Calculated properties

formula, space group, system, functional, remark, static permittivity, measured
Na₂LiS₃, #8, -, r2SCAN, -, 8, -
Ca₄GeTe₅, #79, -, PBEsol, -, 21, -
BaZn₂O₃, #71, -, r2SCAN+D3(BJ)-ATM, -, 23, -
AgAuPbO₂, #15, -, PBEsol, doubtful, 15, -
aluminum antimonide, -, +0.75% biaxial strain parallel to (110), PBEsol, -, 13, unstrained AlSb (F-43m): static permittivity = 11 (300 K)
Sr3SSe2, P-3m1, at 2 GPa, r2SCAN+D3(BJ), -, 10, -
YTiNO₂, #24, -, r2SCAN, -, 124, -
KYSe₂, #164, -, PBEsol, -, 13, -
Sc₂PbTiO₆, #146, +2.4% biaxial strain parallel to (0001), PBEsol, -, 37, -
RbNaZn₂Sb₂, #164, -, PBEsol, doubtful, 20, -
KTaN₂, #122, -, PBEsol, -, 12, -
dolomite-type SrMgC₂O₆, -, -1% biaxial strain parallel to (0001), r2SCAN+D3(BJ), -, 9, -
CdAl₄P₄Se, #160, -, PBEsol, -, 11, -
Cs2NaTaTe2Se2, C2, -, PBEsol, -, 8, -
calcium titanate, #161, -, r2SCAN+D3(BJ), -, 60, CaTiO3 (perovskite): static permittivity = 170 (at 50 Hz)
CdZn₃SeTe₃, #160, -, PBEsol, doubtful, 12, -
normal spinel magnesium aluminate, -, "+2% [110] uniaxial strain, lateral dimensions fixed", PBEsol, -, 9, "unstrained MgAl2O4 (spinel, Fd-3m): static permittivity = 8.4 (single crystal, 298 K, at 1 MHz)"
NbRuAs, #216, -, PBEsol, -, 36, -
Ba₃SrAu₂O₄I₂, #8, -, r2SCAN, -, 9, -
K2Li2Cd2Se3S, C2, -, PBEsol, -, 13, -
KLi2PS4, I-42m, on the lattice of KLi2AsS4, r2SCAN, -, 7, -
AlGa4N5, I4/m, -, r2SCAN, -, 41, -
MgGa₂SiP₄, #121, -, r2SCAN, -, 11, -
MgCdZn₂S₄, #160, uniaxial strain ε = -2.4% along [112̄0], PBEsol, -, 9, -